First-principles data

hybrid DFT (HSE06) run on ErScO3 (space group Pnma) finished: enthalpy of formation = -3.7 eV/atom
DFT (r2SCAN) run on GdLiCl2 (space group P63/mmc, No. 194) finished: enthalpy of formation = -1.8 eV/atom